- amorphous 3:1:1 indium-gallium-zinc oxide, In atom (with a share of the trapped electrons; neighbours O at 2.09, 2.10 and 2.11 Å; nearest metal In at 2.74 Å; 1.82 Å from the defect) at an O vacancy (charge 0; the missing O was bonded to 3 In and 1 Zn; nearest metals In at 1.8 Å, In at 2.1 Å, Zn at 2.4 Å, In at 2.4 Å and Ga at 2.9 Å): r²SCAN (remark: a learned potential made the glass) ns(defect) − ns(no defect) within the same atom's sphere 0.14
- a-In-Ga-O (cation ratio In:Ga = 1:2), Ga atom (with a share of the trapped electrons; neighbours O at 1.86, 1.93 and 2.12 Å; nearest metal In at 2.74 Å; 1.73 Å from the defect) at an O vacancy holding one H (charge -1; as H on metal; the missing O was bonded to 1 In and 2 Ga; nearest metals Ga at 1.7 Å, Ga at 1.9 Å, In at 2.2 Å, In at 3.2 Å and Ga at 3.5 Å): r²SCAN (remark: a learned potential made the glass; the structure isn't a minimum in HSE06; metals trap two of the electrons, and in HSE06 such forms are almost never as stable as charge +1) ns(defect) − ns(no defect) within the same atom's sphere 0.19
- amorphous In-Ga-Zn oxide (In:Ga:Zn = 5:1:6), Zn atom (with a share of the trapped electrons; neighbours O at 2.08, 2.11 and 2.17 Å; nearest metal Zn at 2.60 Å; 1.56 Å from the defect) at an O vacancy (charge 0; the missing O was bonded to 4 Zn; nearest metals Zn at 1.6 Å, Zn at 1.6 Å, Zn at 1.7 Å, Zn at 2.1 Å and Ga at 3.5 Å): r²SCAN (remark: a learned potential made the glass) ns(defect) − ns(no defect) within the same atom's sphere 0.06
- a-Ga-Zn-O (cation ratio Ga:Zn = 1:1), Ga atom (with a share of the trapped electrons; neighbours O at 1.91, 1.92 and 2.05 Å; nearest metal Zn at 2.42 Å; 4.29 Å from the defect) at interstitial H (charge -1; as a hydroxyl; nearest metals Zn at 2.4 Å, Zn at 2.5 Å, Ga at 2.6 Å, Ga at 2.7 Å and Zn at 2.7 Å): r²SCAN (remark: a learned potential made the glass; metals trap two of the electrons; includes a lasting rearrangement of the glass) ns(defect) − ns(no defect) within the same atom's sphere 0.14
- amorphous 4:2:3 indium-gallium-zinc oxide, In atom (with a share of the trapped electrons; neighbours O at 2.21, 2.25, 2.25 and 2.35 Å; nearest metal In at 2.86 Å; 1.75 Å from the defect) at an O vacancy (charge 0; the missing O was bonded to 2 In and 1 Zn; nearest metals In at 1.8 Å, Zn at 2.0 Å, In at 2.1 Å, In at 3.5 Å and Ga at 3.5 Å): r²SCAN (remark: a learned potential made the glass) ns(defect) − ns(no defect) within the same atom's sphere 0.16
- amorphous 3:1:2 indium-gallium-zinc oxide, In atom (with a share of the trapped electrons; neighbours O at 2.12, 2.13, 2.14 and 2.29 Å; nearest metal Ga at 2.64 Å; 1.69 Å from the defect) at an O vacancy (charge 0; the missing O was bonded to 2 In, 1 Ga and 1 Zn; nearest metals In at 1.7 Å, Ga at 1.8 Å, In at 2.7 Å, Zn at 2.7 Å and Ga at 3.6 Å): r²SCAN (remark: a learned potential made the glass) ns(defect) − ns(no defect) within the same atom's sphere 0.11
- amorphous In-Ga-Zn oxide (In:Ga:Zn = 3:2:1), In atom (with a share of the trapped electrons; neighbours O at 2.25, 2.30, 2.31, 2.34 and 2.44 Å; nearest metal In at 3.09 Å; 3.0 Å from the defect) at interstitial H (charge -1; as a hydroxyl; nearest metals Ga at 2.5 Å, In at 2.7 Å, In at 2.9 Å, In at 2.9 Å and In at 3.0 Å): r²SCAN (remark: a learned potential made the glass; it may ionize in a larger cell; metals trap two of the electrons, and in HSE06 such forms are almost never as stable as charge +1; includes a lasting rearrangement of the glass) ns(defect) − ns(no defect) within the same atom's sphere 0.14
- amorphous Ga-Zn oxide (Ga:Zn = 1:5), Zn atom (with a share of the trapped electrons; neighbours O at 1.97, 2.02 and 2.02 Å; nearest metal Zn at 2.32 Å; 2.17 Å from the defect) at an O vacancy holding one H (charge -1; as H on metal; the missing O was bonded to 5 Zn; nearest metals Zn at 2.0 Å, Zn at 2.0 Å, Zn at 2.2 Å, Zn at 2.4 Å and Zn at 2.5 Å): r²SCAN (remark: a learned potential made the glass; it may ionize in a larger cell; metals trap two of the electrons, and in HSE06 such forms are almost never as stable as charge +1) ns(defect) − ns(no defect) within the same atom's sphere 0.10
- amorphous 2:1:3 indium-gallium-zinc oxide, In atom (with a share of the trapped electrons; neighbours O at 2.07, 2.21, 2.34 and 2.47 Å; nearest metal In at 2.72 Å; 2.84 Å from the defect) at interstitial H (charge -1; as a hydroxyl; nearest metals Ga at 2.3 Å, Zn at 2.6 Å, Ga at 2.6 Å, In at 2.8 Å and In at 2.8 Å): r²SCAN (remark: a learned potential made the glass; metals trap two of the electrons, and in HSE06 such forms are almost never as stable as charge +1; includes a lasting rearrangement of the glass) ns(defect) − ns(no defect) within the same atom's sphere 0.13